Calculated properties

- SiBr2Cl2 surface species on C54-TiSi2(131) with Si and Ti in the outermost layer (axis lengths a < b < c): detailed balance with unit sticking on rev-vdW-DF2 (remark: this method missed its lab check on binding energies; some starts fell apart, so it may be short-lived) log10 of the desorption rate constant in s⁻¹ at 200 °C 8.0, log10 of the desorption rate constant in s⁻¹ at 300 °C 9.4, log10 of the desorption rate constant in s⁻¹ at 400 °C 10.4